First-principles data

- tetragonal Mo5Si3 in I4/mcm, +4.5% biaxial strain in the (110) plane, other dimensions held: PET-OMat-S (machine-learned potential) energy relative to the unstrained cell 86.78 meV/atom, mean in-plane stress, positive in tension 19.28 GPa
- cubic strontium hafnium oxide in Pm-3m, no. 221: HSEsol calculated band gap 5.2 eV; vs observed: band gap 6.1 eV (cubic perovskite)
- cubic MgO8Sc4Zn in F-43m, no. 216: GGA-PBEsol mean electron effective mass 0.56 m_e
- trigonal ordered Si0.5Ge0.5 in P-3m1, no. 164: GFN1-xTB (tight binding) lowest optical phonon at the zone centre (negative if imaginary) 67.50 cm⁻¹
- monoclinic O5TaV in P21/m, no. 11, +3.6% isotropic strain within the (001) plane: PET-OMAD-S+D3(BJ) (machine-learned potential) energy relative to the unstrained cell 25.56 meV/atom, mean in-plane stress, positive in tension 9.362 GPa
- tetragonal O6PbSr2Ti in P4/mmm, no. 123: GGA-PBE formation energy -2.3 eV/atom
- gallium monosulfide (GaS), two-dimensional crystal, -1.2% in-plane biaxial strain: WC lowest optical phonon at the zone centre (negative if imaginary) 68.00 cm⁻¹
- tetragonal ordered Ge2.5Si0.5N4 in I-4, no. 82, -3% isotropic strain within the (001) plane: GGA-PBE (remark: doubtful) energy relative to the unstrained cell 16.14 meV/atom
- NiAs-type molybdenum mononitride in P63/mmc, no. 194, under an applied pressure of 5 GPa: GGA-PBE lattice constant a 2.843 Å, lattice constant c 5.670 Å, density 9.202 g/cm³, mean distance to the nearest neighbour 2.169 Å, shortest distance from N to its first shell of neighbours 2.169 Å, longest distance from N to its first shell of neighbours 2.169 Å; vs observed: MoN (hexagonal) at ambient pressure: density 9.2 g/cm³ (298 K)
- TiW4 in C2/m, -2.25% uniaxial strain along [010]: GGA-PBE density of states within about 0.2 eV of the Fermi level 0.618 states/eV per atom, energy relative to the unstrained cell 7.421 meV/atom, uniaxial stress, positive in tension -6.491 GPa
- hexagonal Co2Pd in P-6m2, no. 187: GGA-PBE formation energy 0.1 eV/atom
- tetragonal yttrium orthoniobate (YNbO4) in P-4m2, no. 115: MACE-MPA-0+D3(BJ) (machine-learned potential) formation energy -3.1 eV/atom